crystal  symmetry  system  functional  result
CaPbTe2  P4/mmm  +2.4% (001) biaxial strain  PBE0@PBE  computed minimum direct band gap 2.054 eV
1T-HfSe2  P-3m1  +1.6% uniaxial strain along [11-20]  PET-MAD-S 1.6+D3(BJ) (machine-learned potential)  strain-induced change in total energy 2.083 meV per atom; uniaxial stress (tension positive) 1.664 GPa
Zn2SSe  Pmn2_1  -  PET-MAD-S 1.6 (machine-learned potential)  average volume per atom 21.1 Å^3/atom
CsNaNb2O6  P4/mmm  -  MACE-MPA-0 (machine-learned potential)  average volume per atom 13.7 Å^3/atom
LaCuCr3O8  P3m1  -  DFT (r2SCAN)  magnetic moment 0.46 Bohr magnetons per atom
NbPtS4  -  sheet, +4.8% biaxial strain in its plane  vdW-DF-C09  E_vac − EF 5.51 eV
PbSrHf2O6  P4/mmm  -  revPBE  computed minimum direct band gap 3.285 eV
SrTi2GeO6  P4/mmm  -  GW (G0W0@PBE)  computed minimum direct band gap 3.537 eV